DFT results

With HSE, we obtain for orthorhombic O8 Pd1 Ti3 [Pmmm, no. 47] a theoretical E_g of 1.1 eV. With r²SCAN, we obtain for B20 MnSi [P213] a modulus of rigidity of 107 GPa and a tensile modulus of 269 GPa. With rev-vdW-DF2, we obtain for orthorhombic S1 Se2 Y1 [Cmcm, no. 63] a crystallographic density D_x of 5.28 g/cm3, a formation energy ΔE_cp relative to the most competing phases of -29 meV atom⁻¹ and a density of states at the Fermi level of 0.17 per eV per atom. In experiments on Sb2Se3 (Pnma), the density is 5.81 g/cm³ (300 K). Calculations on trigonal Sb2Se3 (diantimony triselenide) [P31m, no. 157] with optB86b-vdW yield a crystallographic density D_x of 4.89 g/cm3 and a formation energy ΔE_cp relative to the most competing phases of 113 meV atom⁻¹. Calculations on monoclinic Co2 Pd13 Ti5 [C2/m, no. 12] with r²SCAN yield a formation energy per atom of -0.6 eV per atom. With r²SCAN, we obtain for CaCoNi2 [R-3m] an atomic volume of 15 Å3/atom. With r2SCAN+U, we obtain for rhombohedral Fe2 O6 W1 [R3m, no. 160] a largest site-resolved magnetic moment of 3.85 μ_B, a μ_0M of 0.00 T and a FM stabilisation energy against the most favourable competing order of -194 meV per magnetic atom. Calculations on monoclinic Co1 Mg2 Se3 [Cm, no. 8] with r2SCAN+rVV10 yield a largest site-resolved magnetic moment of 2.24 μ_B, a μ_0M of 0.00 T, a magnitude of the spin polarisation of the Fermi-level density of states of 0.00 % and a FM stabilisation energy against the most favourable competing order of -154 meV per magnetic atom. With r²SCAN, we obtain for trigonal Mo3 O14 Zn8 [P3, no. 143] (NSP calculation) an atomic volume of 12 Å3/atom. Calculations on orthorhombic Bi1 Cs1 Pb1 [P212121, no. 19] with r²SCAN yield a crystallographic density D_x of 6.29 g/cm3, a formation energy ΔE_cp relative to the most competing phases of 47 meV atom⁻¹ and a cohesion energy of 2.30 eV per atom. Calculations on tetragonal Hf2O3 (hafnium sesquioxide) [P-4m2, no. 115] (NSP calculation) with r²SCAN yield a crystallographic density D_x of 12.25 g/cm3, a cohesion energy of 7.57 eV per atom and a density of states at the Fermi level of 0.121 per eV per atom. Calculations on orthorhombic Ca1 Cu2 Mn1 O12 Tc4 [Immm, no. 71] with r2SCAN+U yield an atomic volume of 11 Å3/atom.